Task: estimate the PBE0-D3(BJ) on r²SCAN+rVV10 geometries result for the reaction Si-CH3 + CH3OH → Si-OCH3 + CH4 of one molecule with one Si-CH3 bond in amorphous organosilicate dielectric (SiCOH) containing one -CH3 group per silicon atom (simulated as Si<sub>22</sub>C<sub>22</sub>O<sub>33</sub>H<sub>66</sub>) (lowest value found among bonds of this type) (remark: the same calculation in r2SCAN+rVV10 missed its lab check on reaction energies; the glass is a bond-switching model).
Answer: ΔE<sub>rxn</sub> (vs. free molecule + empty glass, by-product removed to the gas phase, negative = favourable) -1.28 eV

Task: estimate the DFT-r2SCAN result for a Zn atom (neighbours O at 1.95, 1.97, 2.03 and 2.07 Å; nearest metal Zn at 2.93 Å; 5.41 Å from the defect) at an O vacancy holding one H (charge 0; as H on metal; the missing O was bonded to 1 In and 2 Ga; nearest metals Ga at 1.7 Å, In at 2.2 Å, Ga at 2.9 Å, Ga at 3.2 Å and Ga at 3.6 Å) in amorphous phase of In-Ga-Zn-O with 1:4:1 cation stoichiometry (remark: a learned potential made the glass; it may ionize in a larger cell; this form is never the stable one in HSE06).
Answer: s-projected atomic spin population (PAW sphere) 0.006 electrons, on-site p spin magnetisation within the PAW radius 0.005 electrons and d contribution to the atomic spin moment inside the PAW sphere 0.007 electrons

Task: estimate the r²SCAN+rVV10 result for β-Si3N4(10-10) with 4.5 NH2 and 4.5 NH per nm², after replacing 4.5 NH2 per nm² by Cl (1.32 nm² cell).
Answer: number of cleaved back bonds in the supercell 0

Q: What does LAK + Landauer transport give for Cl at the (114)[1-10] Σ9 STGB of bcc W (interstitial occupancy, solute areal density of 4.69×10¹⁴ cm⁻²) (remark: the same calculation in r2SCAN missed its lab check on pure metals' clean boundaries; the solute changed the boundary's structure; the functionals differ widely on the added resistance; may not be converged)?
A: The solute-induced increase in specific grain boundary resistance is 0.34 fΩ m², the specific resistance (resistance × area) is 1.88 fΩ m², the average electron reflection coefficient is 59.0 % and the ballistic Landauer conductance per unit area is 0.3136 ×10¹⁵ S/m².

Q: What does DD-r²SCAN give for Ga on Si's site next to interstitial Fe in diamond cubic Si in Fd-3m (net spin 4 μB at charge +1 and 3 μB at charge 0) (remark: the carrier changes its orbital on the way; such barriers missed their lab check, and real ones can be far lower)?
A: The activation barrier for capture of an electron at charge +1, Marcus model is 2.46 eV and the E<sub>b</sub> (Marcus), hole capture, q = 0 is 0.04 eV.

Q: What does r²SCAN+rVV10 give for a C atom (in a molecule with no bond to the surface; bonded to 3 H and C; one of 2 alike) of intact adsorbed Ru(EtCp)2 on amorphous HfO<sub>2</sub> surface at a coverage of 6.7 OH per nm² (0.84 nm⁻² coverage) (remark: one small patch, and a learned potential made the glass)?
A: The carbon–hydrogen bond length is 1.09 Å, the bond length d(C-C) is 1.52 Å and the height z (z = 0 at the top heavy atom of the adsorbate-free surface) is 0.6 Å.

Q: What does DFT-r2SCAN give for an O atom (bonded to 4 Zn; 3.20 Å from the defect) at an O vacancy with one H 4.0 Å away (charge -1; as H on metal; the missing O was bonded to 2 Ga and 2 Zn; the metals nearest to the vacant site are Ga at 1.3 Å, Zn at 1.8 Å, Zn at 2.1 Å, Zn at 3.2 Å and Zn at 3.4 Å) in amorphous ternary oxide containing gallium and zinc in a mole ratio of 1 to 1 (remark: not checked against measurements; a learned potential made the glass; metals trap two of the electrons; without the cell's charged background, about 0.2 eV higher per unit of positive charge; with the core hole its sign may differ)?
A: The initial-state O 1s core-level binding energy shift relative to the O average in the defect-free film is -0.26 eV and the initial-state O 1s core-level binding energy shift relative to the same atom in the defect-free structure is 0.06 eV.

Q: What does LAK on r²SCAN geometries give for an O atom (bonded to 2 In and 2 Zn; 2.76 Å from the defect) at interstitial H (charge -1; as H on metal; nearest metals In at 1.8 Å, In at 2.1 Å, Zn at 3.0 Å, In at 3.1 Å and In at 3.4 Å) in amorphous phase of In-Ga-Zn-O with 4:1:1 cation stoichiometry (remark: such values missed their lab check; a learned potential made the glass; usually not the lowest form at this charge)?
A: The ¹⁷O quadrupole coupling C_Q (eQV_zz/h) is 0.88 MHz.

Q: What does r²SCAN+rVV10 give for the reaction 1/2 S2(g) → S(surface) on S/Mo(211) with 6.2 S atoms nm⁻² adsorbed on the originally clean surface (0.97 nm² supercell) (remark: this method missed its lab check; r2SCAN+rVV10's magnetism here may be an artefact)?
A: The mean reaction energy between zero coverage and this coverage is -3.70 eV and the mean ΔE<sub>rxn</sub> from 4.1 nm⁻² up to this coverage is -3.45 eV.

Task: estimate the DFT-HSE06 result for vanadium (V, which isn't a vacancy) on B's site in BN in F-43m (remark: this method missed its lab check on levels).
Answer: zero-phonon transition energy for electron capture by the q = +1 defect 3.88 eV, lattice reorganization energy λ (e⁻ capture, initial q = +1) 0.53 eV, mean phonon energy ħω for electron capture at q = +1 132 meV, Huang–Rhys factor (lower bound) for electron capture in the +1 charge state 4.0, classical NMP barrier (e⁻ capture, initial charge state +1) 5.28 eV and luminescence peak if a centre of charge +1 captures an electron radiatively 3.35 eV

Task: estimate the DD-PBE0 on HSE06 geometries result for a complex of an Al dopant on a Zr site and a F dopant on an O site in monoclinic zirconium dioxide (charge +1, spin 1/2, on the O site with 3 Zr at a mean 2.09 Å, about C1 symmetry, nucleus: O with 1 Al at 1.98 Å and 3 Zr at 2.15 to 2.34 Å, 2.68 Å from the atom with the most spin) (remark: a lower, rearranged state exists).
Answer: ¹⁷O A<sub>iso</sub> -2.14 MHz, anisotropic ¹⁷O hyperfine coupling constant b (A∥ = a + 2b) -4.29 MHz, oxygen-17 quadrupole coupling constant (QCC) 1.17 MHz and spin-up minus spin-down electron count in the atom's Voronoi cell 0.022 electrons

Task: estimate the HSE06 on r²SCAN geometries result for a Ga atom (bonded to 4 O; 2.63 Å from the defect) at an O vacancy (charge +2; the missing O was bonded to 3 Ga; nearest metals Ga at 1.9 Å, Ga at 2.6 Å, Ga at 2.8 Å, Ga at 3.0 Å and Ga at 3.0 Å) in amorphous ternary oxide containing gallium and zinc in a mole ratio of 5 to 1 (remark: such values missed their lab check; a learned potential made the glass; includes a lasting rearrangement of the glass).
Answer: ⁷¹Ga QCC (C_Q) 25.7 MHz

Q: What does r²SCAN+rVV10//rev-vdW-DF2 give for AlH<sub>2</sub>(N(CH<sub>3</sub>)<sub>2</sub>) surface species on Al-terminated NiAl(100) (remark: the same calculation in rev-vdW-DF2 missed its lab check on binding energies)?
A: The harmonic Gibbs free energy of adsorption at 10 Pa and 200 °C is -1.99 eV, the harmonic Gibbs free energy of adsorption at 10 Pa and 300 °C is -1.69 eV and the harmonic Gibbs free energy of adsorption at 10 Pa and 400 °C is -1.40 eV.

Task: estimate the HSE06//r²SCAN+rVV10 result for the removal of one surface atom as H2O(g) on initially bare α-MoO3(010), after adsorbing 5.4 HBr per nm² (1.29 nm² cell) (remark: not checked against measurements; a rebuilt layer, which a real surface needn't reach; an upper bound; the slab may be too thin).
Answer: ΔE<sub>removal</sub> at the most favorable site found, with any ligands drawn from the surface 1.48 eV

Task: estimate the r²SCAN+rVV10 result for the initially bare anatase TiO<sub>2</sub>(001) surface at an adsorbed HF coverage of 7.0 nm⁻² (1.28 nm² supercell) (remark: a rebuilt layer, which a real surface needn't reach; from a provisional projection; the starting surface has a lower form).
Answer: average ICOHP of the H-O bonds for added H coordinated to 1 O -9.22 eV and average covalent bond order ICOBI between H and O for newly added H bonded to 1 O 0.76

Q: What does B3LYP-D4/C-PCM with no outer waters give for aqueous [Hf(H3SiO4)2(OH)3(H2O)]⁻ (octahedral, singlet, ligand bound by 2 O, protonated at O ×6; ligand, in any protonation state: silicate)?
A: The distance from the most positive H to its bonded O atom is 0.971 Å, the vibrational ZPE is 410.6 kJ mol⁻¹ and the coordination number of Hf is 6.

Task: estimate the DD-r²SCAN result for a vanadium dopant on an Y site in cubic yttria (Y site in a shell of 6 O, mean radius 2.28 Å, charge states +2 and +1 with net moments of 0 μB and 1 μB respectively) (remark: such barriers missed their lab check, and real ones can be far lower).
Answer: classical electron trapping barrier from configuration-coordinate potential energy curves, defect charge +2 before capture 1.64 eV and activation barrier for capture of an electron at charge +2, Marcus model 1.62 eV

Task: estimate the ωB97M-V//ωB97X-D3(BJ) result for the gas-phase protolysis Sc(Me-amd)3 + N2H4 → Sc(Me-amd)2(NH2NH) + HMe-amd (HMe-amd: N,N'-dimethylacetamidine, Me-amd: N,N'-dimethylacetamidinate) (remark: this method missed its lab check on activation energies; the saddle lies below the separated products).
Answer: enthalpic barrier at 298 K from infinitely separated reactants along the singlet reaction path -27.5 kJ mol⁻¹

Task: estimate the r²SCAN-D4//ωB97X-D3(BJ) result for gaseous Ni(OH)(dmap)⁺ (doublet, cation of: (1-dimethylamino-2-propoxo)(hydroxo)nickel).
Answer: electronic energy difference E(quartet) − E(doublet) 0.47 eV

Task: estimate the DFT-r2SCAN result for a Ga atom (neighbours O at 1.80, 1.84, 1.85 and 1.89 Å; nearest metal Ga at 2.95 Å; 4.45 Å from the defect) at an O vacancy (charge +1; the missing O was bonded to 2 Ga and 1 Zn; nearest metals Ga at 1.6 Å, Zn at 1.8 Å, Ga at 3.1 Å, Zn at 3.3 Å and Ga at 3.5 Å) in amorphous ternary oxide containing gallium and zinc in a mole ratio of 2 to 1 (remark: a learned potential made the glass; this form is never the stable one in HSE06).
Answer: s-projected atomic spin population (PAW sphere) 0.004 electrons, on-site p spin magnetisation within the PAW radius 0.004 electrons and d contribution to the atomic spin moment inside the PAW sphere 0.001 electrons

Q: What does DFT-r2SCAN give for an O atom (bonded to 2 In and 2 Ga; 3.65 Å from the defect) at interstitial H (charge +1; as a hydroxyl; nearest metals Ga at 2.3 Å, In at 2.7 Å, Ga at 3.1 Å, In at 3.3 Å and Ga at 3.3 Å) in amorphous ternary oxide containing indium and gallium in a mole ratio of 1 to 2 (remark: not checked against measurements; a learned potential made the glass; without the cell's charged background, about 0.2 eV higher per unit of positive charge; with the core hole its sign may differ)?
A: The initial-state O 1s core-level binding energy shift relative to the O average in the defect-free film is 0.51 eV and the initial-state O 1s core-level binding energy shift relative to the same atom in the defect-free structure is 0.08 eV.

Task: estimate the r²SCAN+rVV10 on rescaled r²SCAN geometries result for F at an interstitial site in PtAl<sub>2</sub> (platinum dialuminide) in #225 (stablest site, F surrounded by 2 Al atoms, host Pt shifted off lattice sites, F reservoir: F<sub>2</sub> gas) (remark: not checked against measurements; the lowest interstitial has a host atom off its site, which may take a high barrier to reach; in the undisturbed crystal it would dissolve less, bind to vacancies more strongly and perhaps move faster).
Answer: energy of solution ΔE<sub>sol</sub> (ZPE not included) -2.46 eV and ZPE-corrected solution energy (ZPE from r2SCAN) -2.44 eV

Q: What does DFT-PBEsol give for polar orthorhombic (Pca21) Hf0.5Zr0.5O2 with N on 3.12% of the anion sites and compensating vacancies on 1.56% of the O sites ((111) film at 0% biaxial strain, one quasi-random Hf16Zr16O61N2 cell, uniform polarization reversal through the tetragonal structure) (remark: not checked against measurements)?
A: The transition-state energy for polarization switching, relative to the initial polar state is 48.5 meV per formula unit, the energy of the switched state referenced to the as-built state, dopants staying on the same sites is 11.1 meV per formula unit and the P<sub>s</sub> = ΔP/2 along the c axis is 50.2 μC cm⁻².

Q: What does HISS give for an O vacancy near the interface of amorphous Al<sub>2</sub>O<sub>3</sub> on the (001) surface of bixbyite In<sub>2</sub>O<sub>3</sub> (3.0 Å from interface 1 in a-Al<sub>2</sub>O<sub>3</sub>, coordinated by 3 Al) (remark: one site in one model; shallow levels aren't counted; a lower structure may be missing)?
A: The equilibrium charge state at any Fermi energy within the band gap of bixbyite-phase In<sub>2</sub>O<sub>3</sub> is 2 e.

Q: What does RPBE on rescaled rev-vdW-DF2 geometries give for Rh in place of one Si atom 5.1 Å below the Si/Ti-terminated Ti5Si3(0001) surface (remark: the same calculation in rev-vdW-DF2 missed its lab check on pure metals)?
A: The formation energy of substitutional Rh on the Si site (referenced to the elemental solids) is 1.07 eV.

Q: What does LAK ΔSCF on r²SCAN geometries give for an amorphous ternary oxide containing indium and gallium in a mole ratio of 1 to 5 (defect-free, melt-quenched sample 8) (remark: such values missed their lab check; a learned potential made the glass)?
A: The change in the mean O 1s − In 3d binding energy difference relative to crystalline In<sub>2</sub>O<sub>3</sub> is 0.30 eV and the change in the average O 1s − Ga 2p binding energy difference relative to crystalline β-Ga<sub>2</sub>O<sub>3</sub> is -0.16 eV.

Q: What does r²SCAN on r²SCAN+rVV10 geometries give for a surface Co atom (bonded to 9 Co, and to C of the adsorbate; 0.1 Å above the adsorbate-free surface's top heavy atom; one of 3 alike) beside the adsorbed product of the step GaMe3 → GaMe2* + Me* on clean Co(0001) (1.19 nm⁻² coverage) (remark: the product may have lower forms)?
A: The ground-state QTAIM charge of Co is 0.11 e, the net Bader charge of the core-ionized cobalt atom, core-hole charge included is -0.01 e, the m<sub>spin</sub> at the Co site (ground state) is 1.81 μ_B and the Co local spin moment in the core-ionized state is 0.49 μ_B.

Q: What does r²SCAN+rVV10 give for W(NtBu)2(NMe2)2 adsorbed on Ge(100)-(2×1), with one H on each dimer atom (coverage 0.39 per nm², intact)?
A: The nearest nonbonded approach of adsorbate H to surface Ge is 3.10 Å and the largest C-H bond length change upon adsorption is 0.011 Å.

Task: estimate the r²SCAN molecular dynamics result for the recoil ejection of S from the surface of GaAs(100)-(2×2), ending in As-S pairs (kick along the outward normal to S, 2 S-Ga and 1 S-As bonds to the surface, 0.35 Å below the highest atom, 1.28 nm² cell at 0 K) (remark: not checked against measurements; from the kinematics of one elastic head-on hit from behind, so not a sputtering threshold).
Answer: minimum He ion energy needed to transfer the threshold recoil energy 17.9 eV, minimum Ne ion energy needed to transfer the threshold recoil energy 7.45 eV, minimum Ar ion energy needed to transfer the threshold recoil energy 7.15 eV, minimum Kr ion energy needed to transfer the threshold recoil energy 8.83 eV, minimum Xe ion energy needed to transfer the threshold recoil energy 11.2 eV and electron energy at which the maximum energy transfer T<sub>max</sub> equals the threshold recoil energy 94.5 keV

Task: estimate the LAK on r²SCAN geometries result for an In atom (bonded to 4 O; 2.76 Å from the defect) at interstitial H (charge -1; as H on metal; nearest metals In at 1.8 Å, Zn at 2.4 Å, Zn at 2.5 Å, In at 2.8 Å and Zn at 3.0 Å) in amorphous In-Ga-Zn oxide (In:Ga:Zn = 2:1:3) (remark: such values missed their lab check, which had only other elements; a learned potential made the glass; usually not the lowest form at this charge).
Answer: C_Q (e²qQ/h) of ¹¹⁵In 276 MHz

Q: What does DFT-HSE06 give for a Ge dopant on a Zn site in zincblende zinc selenide in #216 (spin-polarized, total moment 0 μB at charge state +2 and 1 μB at charge state +1) (remark: such energies were too low in their lab check)?
A: The vertical transition energy for radiative electron capture, initial charge state +2 is 0.71 eV, the vertical electron photoionization energy of the defect in charge state +1 is 1.85 eV, the vertical photoluminescence energy for hole capture at charge +1 is 0.57 eV and the vertical photoionisation energy for hole release from charge state +2 is 1.71 eV.

Q: What does DFT-HSE06 give for a complex of a Mg dopant on an Al site and a Ti dopant on an Al site in wurtzite aluminum nitride in #186 (charge -1, spin 1/2, about Cs symmetry, nucleus: Al with 4 N at 1.84 to 1.90 Å, 3.12 Å from the atom with the most spin, mean of 2 alike) (remark: the isotropic part lacks core polarization)?
A: The ²⁷Al Fermi contact coupling A<sub>iso</sub> is 7.30 MHz and the ²⁷Al dipolar hyperfine coupling b (A<sub>∥</sub> = a<sub>iso</sub> + 2b) is 0.91 MHz.